{"formula": "Bi2O6W", "sg": "Aea2, no. 41", "case": "-2.25% uniaxial strain along [010], other dimensions held", "xc": "r2SCAN", "remark": "doubtful: two programs disagree under PBEsol", "theoretical Eg [eV]": 2.44}